We ran r²SCAN+rVV10 on the reaction Si-N + NH3 → Si-NH2 + H-N of one molecule with one Si-N bond in non-crystalline Si$_3$N$_4$ (local geometry of one bond selected for a low transition state: length 1.8 Å, Si–N–Si angles involving it 114° and 115°, 4 N nearest neighbours at the attacked Si, 3 Si at the leaving N) (remark: this method missed its lab check on reaction energies; a learned potential made the glass; other bonds change too; the attacked bond doesn't fully break) and found that its ΔG of reaction at 25 °C, 1 bar per gas is 1.10 eV, its ΔG of reaction at 400 °C, 1 bar per gas is 1.79 eV and its ΔG of reaction at 900 °C, 1 bar per gas is 2.68 eV.

When the reaction Si-N + H2O → Si-OH + H-N of one molecule with one Si-N bond in non-crystalline Si$_2$N$_2$O (local geometry of one bond selected for a low transition state: length 1.79 Å, Si–N–Si angles involving it 93° and 156°, 4 N nearest neighbours at the attacked Si, 3 Si at the leaving N) is calculated with r²SCAN+rVV10 (remark: this method missed its lab check on reaction energies; a learned potential made the glass), the ΔG of reaction at 25 °C, 1 bar per gas is -0.62 eV, the ΔG of reaction at 400 °C, 1 bar per gas is 0.00 eV and the ΔG of reaction at 900 °C, 1 bar per gas is 0.78 eV.